First-principles data

Crystal; Symmetry; Case; Functional; Remark; Result
Fe5B2; Cmmm, #65; -; GGA-PBEsol; -; "DOS within ~0.2 eV of EF 0.640 states/eV per atom; spin polarization around the Fermi energy -7.72 %; polycrystalline shear modulus in the Voigt-Reuss-Hill approximation 136.4 GPa; Hill-averaged Young's modulus 343.4 GPa; maximum atom-resolved spin moment 2.380 μ_B; Poisson's ratio (Voigt–Reuss–Hill average) 0.259"
ZnLaCa(110) surface; I4mm, #107; 7.6 Å slab; r2SCAN meta-GGA; -; DOS within ~0.2 eV of EF 0.951 states/eV per atom
HfTa2Te6; C2/m; sheet, 1 layer; rVV10; -; DOS within ~0.2 eV of EF 0.672 states/eV per atom
CuRu2Ti3(101) surface; P4/mmm, #123; 8.7 Å slab; HSE06 hybrid DFT; -; DOS within ~0.2 eV of EF 0.569 states/eV per atom
CaPtAl; Pnma; (100) surface, 7.1 Å film; HSE06 hybrid DFT; -; DOS within ~0.2 eV of EF 0.573 states/eV per atom
Mo3VTa2(101) surface; P4/mmm, #123; 6.0 Å slab; r2SCAN+SOC; -; DOS within ~0.2 eV of EF 1.004 states/eV per atom
InNbTi2; Cmcm, #63; -; GGA-PBEsol; -; "DOS within ~0.2 eV of EF 0.984 states/eV per atom; polycrystalline shear modulus in the Voigt-Reuss-Hill approximation 54.03 GPa; Hill-averaged Young's modulus 142.2 GPa; Poisson's ratio (Voigt–Reuss–Hill average) 0.316; isotropic aggregate VP 5.291 km/s; S-wave velocity of the polycrystalline material 2.745 km/s"
dihafnium silicide (Hf2Si); I4/mcm, #140; (100)-oriented surface, 9.8 Å slab; HSE06 hybrid DFT; -; DOS within ~0.2 eV of EF 0.482 states/eV per atom
LaZrPd2; -; (110) film, about 7 Å thick (on the ordered crystal's own axes); SCAN+rVV10; doubtful; DOS within ~0.2 eV of EF 0.578 states/eV per atom
GaCoIrSc(110) surface; F-43m, #216; 8.6 Å slab; r2SCAN meta-GGA; doubtful: the cells may be in different spin or electronic states, so their differences needn't come from the stated change; DOS within ~0.2 eV of EF 0.651 states/eV per atom
Ni4Pt4Fe; I4/mmm, #139; -; mBEEF; -; "DOS within ~0.2 eV of EF 0.600 states/eV per atom; spin polarization around the Fermi energy -45.36 %; maximum atom-resolved spin moment 3.336 μ_B"
AgAu2RhSc4(11-20) surface; R-3m, #166; 11.8 Å slab; HSE03; -; DOS within ~0.2 eV of EF 0.641 states/eV per atom
V3HfC4(11-20) surface; R-3m, #166; 7.5 Å slab; BLYP; -; DOS within ~0.2 eV of EF 0.477 states/eV per atom
Sr2O5I(001) surface; C2, #5; 5.6 Å slab; vdW-DF2; -; DOS within ~0.2 eV of EF 0.574 states/eV per atom
Ti4C3Bi; R-3m, #166; -; GGA-PBEsol; -; DOS within ~0.2 eV of EF 0.694 states/eV per atom
Ce2Si7(110) surface; Cmmm, #65; 17.1 Å slab; HSE06 hybrid DFT; -; DOS within ~0.2 eV of EF 0.505 states/eV per atom